Calculated properties

| formula | space group | functional | depth of the other spin channel's band edge below the valence band maximum [eV] | E_CBM(opposite spin) − E_CBM [eV] |
|---|---|---|---|---|
| CrK2RbF8 | P2/m, no. 10 | r2SCAN+U | 1.28 | 0.03 |
| Pu2ZnSrN4 | Cmcm, no. 63 | r2SCAN | 1.11 | 0.94 |